First-principles data

Formula, Symmetry, Theory, Remark, Result
CoP2, "P21/c, monoclinic", optB88-vdW//rev-vdW-DF2, not checked against measurements, harmonic free energy of formation at 200 °C (from solid Co and black phosphorus) -0.507 eV/atom; harmonic free energy of formation at 300 °C (from solid Co and black phosphorus) -0.500 eV/atom; harmonic free energy of formation at 400 °C (from solid Co and black phosphorus) -0.492 eV/atom
L10 PdZn, P4/mmm, r²SCAN+rVV10//rev-vdW-DF2, not checked against measurements; counts from a falsely ferromagnetic state of an element, harmonic free energy of formation at 200 °C -0.582 eV/atom; harmonic free energy of formation at 300 °C -0.579 eV/atom; harmonic free energy of formation at 400 °C -0.576 eV/atom
Zr7P4, "C2/m, monoclinic", RPBE//rev-vdW-DF2, not checked against measurements, harmonic free energy of formation at 200 °C (from solid Zr and black phosphorus) -1.149 eV/atom; harmonic free energy of formation at 300 °C (from solid Zr and black phosphorus) -1.143 eV/atom; harmonic free energy of formation at 400 °C (from solid Zr and black phosphorus) -1.137 eV/atom
Pd5B2, C2/c, RPBE//rev-vdW-DF2, not checked against measurements; counts from a falsely ferromagnetic state of an element, harmonic free energy of formation at 200 °C -0.282 eV/atom; harmonic free energy of formation at 300 °C -0.286 eV/atom; harmonic free energy of formation at 400 °C -0.290 eV/atom
Al3Ru2, "I4/mmm, tetragonal", RPBE//rev-vdW-DF2, not checked against measurements, harmonic free energy of formation at 200 °C -0.650 eV/atom; harmonic free energy of formation at 300 °C -0.646 eV/atom; harmonic free energy of formation at 400 °C -0.641 eV/atom
Al3Ni, "Pnma, orthorhombic", r²SCAN+rVV10//rev-vdW-DF2, not checked against measurements, harmonic free energy of formation at 200 °C -0.391 eV/atom; harmonic free energy of formation at 300 °C -0.388 eV/atom; harmonic free energy of formation at 400 °C -0.385 eV/atom
Ru5Si3, Pbam, r²SCAN+rVV10//rev-vdW-DF2, not checked against measurements, harmonic free energy of formation at 200 °C -0.477 eV/atom; harmonic free energy of formation at 300 °C -0.480 eV/atom; harmonic free energy of formation at 400 °C -0.482 eV/atom
cubic ScB12, -, optB88-vdW//rev-vdW-DF2, not checked against measurements, harmonic free energy of formation at 200 °C -0.248 eV/atom; harmonic free energy of formation at 300 °C -0.250 eV/atom; harmonic free energy of formation at 400 °C -0.252 eV/atom
ZrBr3, P63/mcm, r²SCAN+rVV10//rev-vdW-DF2, not checked against measurements; has imaginary modes; open d shells are described poorly without a U, harmonic free energy of formation at 200 °C (from solid Zr and Br2 gas at 1 bar) -1.519 eV/atom; harmonic free energy of formation at 300 °C (from solid Zr and Br2 gas at 1 bar) -1.462 eV/atom; harmonic free energy of formation at 400 °C (from solid Zr and Br2 gas at 1 bar) -1.405 eV/atom
Pd3P, "Pnma, orthorhombic", r²SCAN+rVV10//rev-vdW-DF2, not checked against measurements; counts from a falsely ferromagnetic state of an element, harmonic free energy of formation at 200 °C (from solid Pd and black phosphorus) -0.527 eV/atom; harmonic free energy of formation at 300 °C (from solid Pd and black phosphorus) -0.530 eV/atom; harmonic free energy of formation at 400 °C (from solid Pd and black phosphorus) -0.534 eV/atom
MoAl3, C2/m, rev-vdW-DF2, not checked against measurements, harmonic free energy of formation at 200 °C -0.277 eV/atom; harmonic free energy of formation at 300 °C -0.271 eV/atom; harmonic free energy of formation at 400 °C -0.265 eV/atom
PdF3, "R-3c, rhombohedral", RPBE//rev-vdW-DF2, not checked against measurements; counts from a falsely ferromagnetic state of an element; open d shells are described poorly without a U, harmonic free energy of formation at 200 °C (from solid Pd and F2 gas at 1 bar) -0.861 eV/atom; harmonic free energy of formation at 300 °C (from solid Pd and F2 gas at 1 bar) -0.803 eV/atom; harmonic free energy of formation at 400 °C (from solid Pd and F2 gas at 1 bar) -0.745 eV/atom
FeSi-type CoSi, -, RPBE//rev-vdW-DF2, not checked against measurements, harmonic free energy of formation at 200 °C -0.541 eV/atom; harmonic free energy of formation at 300 °C -0.539 eV/atom; harmonic free energy of formation at 400 °C -0.537 eV/atom
CdCl2-type NiCl2, R-3m, RPBE//rev-vdW-DF2, not checked against measurements; open d shells are described poorly without a U, harmonic free energy of formation at 200 °C (from solid Ni and Cl2 gas at 1 bar) -0.316 eV/atom; harmonic free energy of formation at 300 °C (from solid Ni and Cl2 gas at 1 bar) -0.264 eV/atom; harmonic free energy of formation at 400 °C (from solid Ni and Cl2 gas at 1 bar) -0.212 eV/atom
VF3, "R-3c, rhombohedral", rev-vdW-DF2, not checked against measurements; open d shells are described poorly without a U, harmonic free energy of formation at 200 °C (from solid V and F2 gas at 1 bar) -2.648 eV/atom; harmonic free energy of formation at 300 °C (from solid V and F2 gas at 1 bar) -2.586 eV/atom; harmonic free energy of formation at 400 °C (from solid V and F2 gas at 1 bar) -2.525 eV/atom
Ta5P3, "Pnma, orthorhombic", rev-vdW-DF2, not checked against measurements, harmonic free energy of formation at 200 °C (from solid Ta and black phosphorus) -0.746 eV/atom; harmonic free energy of formation at 300 °C (from solid Ta and black phosphorus) -0.741 eV/atom; harmonic free energy of formation at 400 °C (from solid Ta and black phosphorus) -0.736 eV/atom
VCl5, P-1, optB88-vdW//rev-vdW-DF2, not checked against measurements; has imaginary modes, harmonic free energy of formation at 200 °C (from solid V and Cl2 gas at 1 bar) -0.921 eV/atom; harmonic free energy of formation at 300 °C (from solid V and Cl2 gas at 1 bar) -0.858 eV/atom; harmonic free energy of formation at 400 °C (from solid V and Cl2 gas at 1 bar) -0.795 eV/atom
Ir3Si4, "Pnma, orthorhombic", optB88-vdW//rev-vdW-DF2, not checked against measurements, harmonic free energy of formation at 200 °C -0.565 eV/atom; harmonic free energy of formation at 300 °C -0.564 eV/atom; harmonic free energy of formation at 400 °C -0.564 eV/atom
Pd9Si2, "Pnma, orthorhombic", RPBE//rev-vdW-DF2, not checked against measurements; counts from a falsely ferromagnetic state of an element, harmonic free energy of formation at 200 °C -0.453 eV/atom; harmonic free energy of formation at 300 °C -0.455 eV/atom; harmonic free energy of formation at 400 °C -0.457 eV/atom
MoF3, "R-3c, rhombohedral", optB88-vdW//rev-vdW-DF2, not checked against measurements; has imaginary modes; open d shells are described poorly without a U, harmonic free energy of formation at 200 °C (from solid Mo and F2 gas at 1 bar) -2.102 eV/atom; harmonic free energy of formation at 300 °C (from solid Mo and F2 gas at 1 bar) -2.045 eV/atom; harmonic free energy of formation at 400 °C (from solid Mo and F2 gas at 1 bar) -1.988 eV/atom
NiAs-type VP, "P63/mmc, hexagonal", optB88-vdW//rev-vdW-DF2, not checked against measurements, harmonic free energy of formation at 200 °C (from solid V and black phosphorus) -0.772 eV/atom; harmonic free energy of formation at 300 °C (from solid V and black phosphorus) -0.763 eV/atom; harmonic free energy of formation at 400 °C (from solid V and black phosphorus) -0.755 eV/atom
C36 Zn2Ta, -, r²SCAN+rVV10//rev-vdW-DF2, not checked against measurements, harmonic free energy of formation at 200 °C -0.130 eV/atom; harmonic free energy of formation at 300 °C -0.122 eV/atom; harmonic free energy of formation at 400 °C -0.113 eV/atom
MoCl4, "P-31m, trigonal", optB88-vdW//rev-vdW-DF2, not checked against measurements; has imaginary modes; open d shells are described poorly without a U, harmonic free energy of formation at 200 °C (from solid Mo and Cl2 gas at 1 bar) -0.746 eV/atom; harmonic free energy of formation at 300 °C (from solid Mo and Cl2 gas at 1 bar) -0.682 eV/atom; harmonic free energy of formation at 400 °C (from solid Mo and Cl2 gas at 1 bar) -0.619 eV/atom
rutile-type VF2, -, optB88-vdW//rev-vdW-DF2, not checked against measurements; has imaginary modes; open d shells are described poorly without a U, harmonic free energy of formation at 200 °C (from solid V and F2 gas at 1 bar) -2.408 eV/atom; harmonic free energy of formation at 300 °C (from solid V and F2 gas at 1 bar) -2.353 eV/atom; harmonic free energy of formation at 400 °C (from solid V and F2 gas at 1 bar) -2.300 eV/atom
tetragonal Mo5Si3, I4/mcm, optB88-vdW//rev-vdW-DF2, not checked against measurements, harmonic free energy of formation at 200 °C -0.302 eV/atom; harmonic free energy of formation at 300 °C -0.302 eV/atom; harmonic free energy of formation at 400 °C -0.302 eV/atom
Nb3B2, "P4/mbm, tetragonal", rev-vdW-DF2, not checked against measurements, harmonic free energy of formation at 200 °C -0.645 eV/atom; harmonic free energy of formation at 300 °C -0.640 eV/atom; harmonic free energy of formation at 400 °C -0.635 eV/atom
Zn2Sc, "P63/mmc, hexagonal", RPBE//rev-vdW-DF2, not checked against measurements, harmonic free energy of formation at 200 °C -0.312 eV/atom; harmonic free energy of formation at 300 °C -0.308 eV/atom; harmonic free energy of formation at 400 °C -0.305 eV/atom
rutile-type IrO2, -, rev-vdW-DF2, not checked against measurements, harmonic free energy of formation at 200 °C (from solid Ir and O2 gas at 1 bar) -0.603 eV/atom; harmonic free energy of formation at 300 °C (from solid Ir and O2 gas at 1 bar) -0.537 eV/atom; harmonic free energy of formation at 400 °C (from solid Ir and O2 gas at 1 bar) -0.472 eV/atom
VO3, "C2/m, monoclinic", RPBE//rev-vdW-DF2, not checked against measurements; has imaginary modes; open d shells are described poorly without a U, harmonic free energy of formation at 200 °C (from solid V and O2 gas at 1 bar) -1.535 eV/atom; harmonic free energy of formation at 300 °C (from solid V and O2 gas at 1 bar) -1.473 eV/atom; harmonic free energy of formation at 400 °C (from solid V and O2 gas at 1 bar) -1.411 eV/atom
ScCl3, "R-3, rhombohedral", RPBE//rev-vdW-DF2, not checked against measurements; has imaginary modes, harmonic free energy of formation at 200 °C (from solid Sc and Cl2 gas at 1 bar) -1.766 eV/atom; harmonic free energy of formation at 300 °C (from solid Sc and Cl2 gas at 1 bar) -1.707 eV/atom; harmonic free energy of formation at 400 °C (from solid Sc and Cl2 gas at 1 bar) -1.650 eV/atom
W2N, R-3m, RPBE//rev-vdW-DF2, not checked against measurements, harmonic free energy of formation at 200 °C (from solid W and N2 gas at 1 bar) 0.105 eV/atom; harmonic free energy of formation at 300 °C (from solid W and N2 gas at 1 bar) 0.134 eV/atom; harmonic free energy of formation at 400 °C (from solid W and N2 gas at 1 bar) 0.162 eV/atom
tetragonal Ni3P, -, rev-vdW-DF2, not checked against measurements, harmonic free energy of formation at 200 °C (from solid Ni and black phosphorus) -0.445 eV/atom; harmonic free energy of formation at 300 °C (from solid Ni and black phosphorus) -0.446 eV/atom; harmonic free energy of formation at 400 °C (from solid Ni and black phosphorus) -0.447 eV/atom